Computed values

At the vdW-DF2 level, Hf replacing Sb (HfSb) in Rb3SbF6 (space group #146) (1 in 4) (remark: doubtful: it includes the strain energy of another functional's geometry) shows a ΔE_sub of -4.98 eV.

According to DFT (PBEsol), Nb replacing Ta (NbTa) in TaWN (space group #129) (1 in 8) has a ΔE_sub of -0.09 eV.

According to PET-OMat-S (machine-learned potential), Pb substituting for In (next to 1 In and 3 S) in In3GaSeS3 (space group Pm) (1 in 12) has a ΔE_sub of 1.12 eV.

At the WC level, Cu substituting for Rh in Mg3TiRh4 (space group P4/mmm) (1 in 16) (remark: doubtful: it includes the strain energy of another functional's geometry) shows a ΔE_sub of 0.74 eV.

According to HSE06 hybrid DFT, Ti replacing vanadium (Ti(V)) in VW2B2 (space group #127) (1 in 6) has a ΔE_sub of 0.01 eV.

At the DFT (PBEsol) level, Ru replacing Sr (RuSr) in tetragonal strontium titanate (space group #140) (1 in 8) shows a ΔE_sub of 9.55 eV.

At the r2SCAN meta-GGA level, Mg replacing In (MgIn) (site 3 of 3) in InAlP2 (space group #6) (1 in 6) shows a ΔE_sub of 0.41 eV.

According to HSE06 hybrid DFT, La replacing Ba (LaBa) in Ba4BiSe2 (space group #141) (1 in 16) has a ΔE_sub of 0.67 eV.

At the PET-OMat-S (machine-learned potential) level, Sr replacing Ba (SrBa) in Ba2ZnSn (space group #225) (1 in 16) shows a ΔE_sub of -0.01 eV.

At the SevenNet-l3i5 (machine-learned potential) level, Se replacing O (SeO) in Sn2OF5 (space group #12) (1 in 4) shows a ΔE_sub of 3.46 eV.

At the TM level, Si substituting for Ge (next to 4 Ni, 1 Pd and 4 Pt) in PdPtNi2Ge2 (space group P4mm) (1 in 8) (remark: doubtful: it includes the strain energy of another functional's geometry) shows a ΔE_sub of -0.74 eV.

According to HSE06 hybrid DFT, Se replacing Te (SeTe) (site 2 of 3) in Zn2STe (space group #8) (1 in 9) has a ΔE_sub of -0.73 eV.

According to r2SCAN+rVV10, P replacing Se (PSe) (6-fold site) in Ge2Se3 (space group #166) (1 in 21) has a ΔE_sub of 0.54 eV.

According to SevenNet-l3i5 (machine-learned potential), sodium substituting for scandium (site 1 of 2) in Sc2S3 (discandium trisulfide) (space group Fddd, #70) (1 out of 16) has a ΔE_sub of 4.38 eV.

At the SevenNet-0 (machine-learned potential) level, H replacing F (HF) (site 3 of 3) in Ge2SnF8 (space group #12) (1 in 24) (remark: doubtful: it includes the strain energy of another functional's geometry) shows a ΔE_sub of 3.61 eV.

At the r2SCAN meta-GGA level, Pd replacing Co (PdCo) in TiCoNiAl (space group #216) (1 in 8) shows a ΔE_sub of -0.40 eV.

At the SCAN+rVV10 level, Te replacing S (TeS) (site 1 of 2) in Sc4SiS3 (space group #139) (1 in 12) (remark: doubtful: it includes the strain energy of another functional's geometry) shows a ΔE_sub of 2.47 eV.

At the r2SCAN meta-GGA level, As substituting for Si in ZrCoSi (space group P4/nmm) (1 in 8) shows a ΔE_sub of -0.26 eV.

According to PET-OMat-S (machine-learned potential), In replacing Zn (InZn) (site 2 of 2) in MgHgZn2Te4 (space group #160) (1 in 8) has a ΔE_sub of 0.49 eV.

According to SevenNet-0 (machine-learned potential), Ge replacing C (GeC) in Ti2GaC MAX phase (space group #194) (1 in 8) has a ΔE_sub of 3.46 eV.

According to DFT (PBEsol), Mg replacing In (MgIn) (next to 2 As and 2 P) in In3PAsSb (space group #115) (1 in 12) has a ΔE_sub of -0.09 eV.

At the r2SCAN meta-GGA level, Pd replacing Pt (PdPt) in IrPtCuAl (space group #216) (1 in 8) shows a ΔE_sub of 0.19 eV.

At the HSE06 hybrid DFT level, Al replacing Zn (AlZn) in BaSr4Zn (space group #123) (1 in 4) (remark: doubtful) shows a ΔE_sub of 0.02 eV.

According to HSE06 hybrid DFT, W replacing Cr (W(Cr)) in V3Cr2 (space group #139) (1 in 10) (remark: doubtful: it includes the strain energy of another functional's geometry) has a ΔE_sub of -0.64 eV.

At the PET-MAD-S 1.6 (machine-learned potential) level, C replacing N (CN) in Zr3GaN2 (space group #194) (1 in 12) shows a ΔE_sub of 1.46 eV.

According to DFT (PBEsol), Sn replacing Ge (SnGe) (next to 3 S) in Ge5SSe3Te (space group #160) (1 in 20) has a ΔE_sub of -0.39 eV.

At the r2SCAN meta-GGA level, vanadium replacing Sc (site 1 of 2) in Y3ScO6 (space group #148) (1 in 4) shows a ΔE_sub of 2.97 eV.

According to PET-MAD-S 1.6 (machine-learned potential), Zr replacing W (ZrW) in delta-tungsten mononitride (space group #187) (1 in 18) has a ΔE_sub of -3.42 eV.

According to DFT (PBEsol), Zn replacing Cd (ZnCd) (site 4 of 4) in Cd4HgSeTe4 (space group #8) (1 in 12) has a ΔE_sub of -0.03 eV.

According to DFT (PBEsol), W replacing Ge (WGe) in D019 Mn3Ge (1 in 6) (remark: doubtful) has a ΔE_sub of 0.57 eV.

At the r2SCAN meta-GGA level, Hf substituting for W (site 1 of 2) in TaW2MoP4 (space group P3m1) (1 in 8) shows a ΔE_sub of -1.84 eV.

At the r2SCAN meta-GGA level, Be replacing Si (BeSi) in Hf3Si2 (space group #127) (1 in 12) shows a ΔE_sub of 1.68 eV.